Computed values

Q: What does r2SCAN give for BaGa2Ge2 in #63?
A: The ε_2 at 0.5 eV excluding the intraband (Drude) term is 15, the ε_2 at 0.75 eV excluding the intraband (Drude) term is 11, the ε_2 at 1 eV excluding the intraband (Drude) term is 11, the ε_2 at 1.25 eV excluding the intraband (Drude) term is 13, the ε_2 at 1.5 eV excluding the intraband (Drude) term is 20 and the ε_2 at 2 eV excluding the intraband (Drude) term is 31.

Q: What does r2SCAN give for Y2RhAu3Ga4 in P-4m2?
A: The ε_2 at 0.5 eV excluding the intraband (Drude) term is 72, the ε_2 at 0.75 eV excluding the intraband (Drude) term is 37, the ε_2 at 1 eV excluding the intraband (Drude) term is 30, the ε_2 at 1.25 eV excluding the intraband (Drude) term is 23, the ε_2 at 1.5 eV excluding the intraband (Drude) term is 20 and the ε_2 at 2 eV excluding the intraband (Drude) term is 15.

Q: What does r2SCAN give for BaBi2O5 in Cmcm?
A: The ε_2 at 3 eV excluding the intraband (Drude) term is 2.6 and the ε_2 at 5 eV excluding the intraband (Drude) term is 2.3.

Q: What does r2SCAN+rVV10 give for PdTeI in #131?
A: The ε_2 at 0.5 eV excluding the intraband (Drude) term is 16, the ε_2 at 0.75 eV excluding the intraband (Drude) term is 7.5, the ε_2 at 1 eV excluding the intraband (Drude) term is 2.8, the ε_2 at 1.25 eV excluding the intraband (Drude) term is 3.0, the ε_2 at 1.5 eV excluding the intraband (Drude) term is 7.8 and the ε_2 at 2 eV excluding the intraband (Drude) term is 15.

Q: What does r2SCAN give for CaRhIrAl2 in #129?
A: The ε_2 at 3 eV excluding the intraband (Drude) term is 12 and the ε_2 at 5 eV excluding the intraband (Drude) term is 4.6.

Q: What does r2SCAN give for UB12 in Fm-3m?
A: The ε_2 at 3 eV excluding the intraband (Drude) term is 17 and the ε_2 at 5 eV excluding the intraband (Drude) term is 5.7.

Task: estimate the r2SCAN result for Ca2Sc2Sn2O in I4/mmm.
Answer: ε_2 at 3 eV excluding the intraband (Drude) term 12 and ε_2 at 5 eV excluding the intraband (Drude) term 6.1

Task: estimate the r2SCAN result for La2YSn in #123.
Answer: ε_2 at 0.5 eV excluding the intraband (Drude) term 81, ε_2 at 0.75 eV excluding the intraband (Drude) term 51, ε_2 at 1 eV excluding the intraband (Drude) term 37, ε_2 at 1.25 eV excluding the intraband (Drude) term 29, ε_2 at 1.5 eV excluding the intraband (Drude) term 24 and ε_2 at 2 eV excluding the intraband (Drude) term 19

Task: estimate the r2SCAN result for Sc2Rh3Ir3 in #47.
Answer: ε_2 at 3 eV excluding the intraband (Drude) term 15 and ε_2 at 5 eV excluding the intraband (Drude) term 10

Task: estimate the r2SCAN result for Ca2Rh4Sn3Ge in #115.
Answer: ε_2 at 0.5 eV excluding the intraband (Drude) term 96, ε_2 at 0.75 eV excluding the intraband (Drude) term 47, ε_2 at 1 eV excluding the intraband (Drude) term 39, ε_2 at 1.25 eV excluding the intraband (Drude) term 27, ε_2 at 1.5 eV excluding the intraband (Drude) term 23 and ε_2 at 2 eV excluding the intraband (Drude) term 11

Q: What does r2SCAN give for Ti2NbBi in #123?
A: The ε_2 at 3 eV excluding the intraband (Drude) term is 11 and the ε_2 at 5 eV excluding the intraband (Drude) term is 15.

Q: What does r2SCAN give for NiAgAl2 in #123?
A: The ε_2 at 0.5 eV excluding the intraband (Drude) term is 9.6, the ε_2 at 0.75 eV excluding the intraband (Drude) term is 4.3, the ε_2 at 1 eV excluding the intraband (Drude) term is 9.8, the ε_2 at 1.25 eV excluding the intraband (Drude) term is 8.9, the ε_2 at 1.5 eV excluding the intraband (Drude) term is 16 and the ε_2 at 2 eV excluding the intraband (Drude) term is 17.

Q: What does r2SCAN give for C40 TaGe2 in P6422?
A: The ε_2 at 0.5 eV excluding the intraband (Drude) term is 42, the ε_2 at 0.75 eV excluding the intraband (Drude) term is 35, the ε_2 at 1 eV excluding the intraband (Drude) term is 30, the ε_2 at 1.25 eV excluding the intraband (Drude) term is 23, the ε_2 at 1.5 eV excluding the intraband (Drude) term is 19 and the ε_2 at 2 eV excluding the intraband (Drude) term is 30.

Task: estimate the r2SCAN result for Y2TiIr4Ga3 in #115.
Answer: ε_2 at 0.5 eV excluding the intraband (Drude) term 66, ε_2 at 0.75 eV excluding the intraband (Drude) term 41, ε_2 at 1 eV excluding the intraband (Drude) term 23, ε_2 at 1.25 eV excluding the intraband (Drude) term 27, ε_2 at 1.5 eV excluding the intraband (Drude) term 24 and ε_2 at 2 eV excluding the intraband (Drude) term 18

Q: What does r2SCAN give for FeZn7 in Fm-3m?
A: The ε_2 at 0.5 eV excluding the intraband (Drude) term is 63, the ε_2 at 0.75 eV excluding the intraband (Drude) term is 40, the ε_2 at 1 eV excluding the intraband (Drude) term is 37, the ε_2 at 1.25 eV excluding the intraband (Drude) term is 33, the ε_2 at 1.5 eV excluding the intraband (Drude) term is 32 and the ε_2 at 2 eV excluding the intraband (Drude) term is 24.

Task: estimate the r2SCAN result for Cu3As in I-43d.
Answer: ε_2 at 3 eV excluding the intraband (Drude) term 12 and ε_2 at 5 eV excluding the intraband (Drude) term 7.7

Task: estimate the r2SCAN result for Sc2HfNbN4 in P2/m.
Answer: ε_2 at 0.5 eV excluding the intraband (Drude) term 8.4, ε_2 at 0.75 eV excluding the intraband (Drude) term 9.4, ε_2 at 1 eV excluding the intraband (Drude) term 15, ε_2 at 1.25 eV excluding the intraband (Drude) term 26, ε_2 at 1.5 eV excluding the intraband (Drude) term 15 and ε_2 at 2 eV excluding the intraband (Drude) term 4.6

Task: estimate the r2SCAN result for AuZn13 in #12.
Answer: ε_2 at 0.5 eV excluding the intraband (Drude) term 122, ε_2 at 0.75 eV excluding the intraband (Drude) term 88, ε_2 at 1 eV excluding the intraband (Drude) term 65, ε_2 at 1.25 eV excluding the intraband (Drude) term 70, ε_2 at 1.5 eV excluding the intraband (Drude) term 53 and ε_2 at 2 eV excluding the intraband (Drude) term 39

Task: estimate the r2SCAN+rVV10 result for Ba6Pb2NF in Fm-3m.
Answer: ε_2 at 3 eV excluding the intraband (Drude) term 11 and ε_2 at 5 eV excluding the intraband (Drude) term 4.3

Task: estimate the r2SCAN result for VMoGaC in #187.
Answer: ε_2 at 3 eV excluding the intraband (Drude) term 17 and ε_2 at 5 eV excluding the intraband (Drude) term 12

Q: What does r2SCAN+rVV10 give for La3ZnN in #62?
A: The ε_2 at 3 eV excluding the intraband (Drude) term is 6.9 and the ε_2 at 5 eV excluding the intraband (Drude) term is 5.5.

Task: estimate the r2SCAN result for CaLaRhGe2 in #12.
Answer: ε_2 at 3 eV excluding the intraband (Drude) term 11 and ε_2 at 5 eV excluding the intraband (Drude) term 7.6

Task: estimate the r2SCAN result for Nb2V3Ge in #166.
Answer: ε_2 at 0.5 eV excluding the intraband (Drude) term 122, ε_2 at 0.75 eV excluding the intraband (Drude) term 61, ε_2 at 1 eV excluding the intraband (Drude) term 34, ε_2 at 1.25 eV excluding the intraband (Drude) term 38, ε_2 at 1.5 eV excluding the intraband (Drude) term 32 and ε_2 at 2 eV excluding the intraband (Drude) term 34

Task: estimate the r2SCAN result for Nb4AuGeC2 in P-6m2.
Answer: ε_2 at 0.5 eV excluding the intraband (Drude) term 53, ε_2 at 0.75 eV excluding the intraband (Drude) term 50, ε_2 at 1 eV excluding the intraband (Drude) term 56, ε_2 at 1.25 eV excluding the intraband (Drude) term 46, ε_2 at 1.5 eV excluding the intraband (Drude) term 29 and ε_2 at 2 eV excluding the intraband (Drude) term 20

Task: estimate the r2SCAN+U result for RbCr3F9 in #191.
Answer: ε_2 at 3 eV excluding the intraband (Drude) term 0.02 and ε_2 at 5 eV excluding the intraband (Drude) term 0.08

Task: estimate the r2SCAN result for Fe3Co5 in #123.
Answer: ε_2 at 3 eV excluding the intraband (Drude) term 20 and ε_2 at 5 eV excluding the intraband (Drude) term 4.4

Task: estimate the r2SCAN+rVV10 result for RbK2Te3 in #63.
Answer: ε_2 at 3 eV excluding the intraband (Drude) term 1.5 and ε_2 at 5 eV excluding the intraband (Drude) term 5.5

Q: What does r2SCAN give for MgIn6Ga in #123?
A: The ε_2 at 3 eV excluding the intraband (Drude) term is 4.3 and the ε_2 at 5 eV excluding the intraband (Drude) term is 0.91.

Q: What does r2SCAN give for Mg3HfNi8 in R3m?
A: The ε_2 at 0.5 eV excluding the intraband (Drude) term is 113, the ε_2 at 0.75 eV excluding the intraband (Drude) term is 54, the ε_2 at 1 eV excluding the intraband (Drude) term is 41, the ε_2 at 1.25 eV excluding the intraband (Drude) term is 36, the ε_2 at 1.5 eV excluding the intraband (Drude) term is 28 and the ε_2 at 2 eV excluding the intraband (Drude) term is 17.

Task: estimate the r2SCAN result for Zr2WNi in #123.
Answer: ε_2 at 0.5 eV excluding the intraband (Drude) term 68, ε_2 at 0.75 eV excluding the intraband (Drude) term 60, ε_2 at 1 eV excluding the intraband (Drude) term 47, ε_2 at 1.25 eV excluding the intraband (Drude) term 33, ε_2 at 1.5 eV excluding the intraband (Drude) term 29 and ε_2 at 2 eV excluding the intraband (Drude) term 25

Task: estimate the r2SCAN result for HoMn2Si2 in #139.
Answer: ε_2 at 3 eV excluding the intraband (Drude) term 13 and ε_2 at 5 eV excluding the intraband (Drude) term 8.0

Task: estimate the r2SCAN result for La3In4Si in I4/mcm.
Answer: ε_2 at 0.5 eV excluding the intraband (Drude) term 83, ε_2 at 0.75 eV excluding the intraband (Drude) term 55, ε_2 at 1 eV excluding the intraband (Drude) term 36, ε_2 at 1.25 eV excluding the intraband (Drude) term 26, ε_2 at 1.5 eV excluding the intraband (Drude) term 20 and ε_2 at 2 eV excluding the intraband (Drude) term 16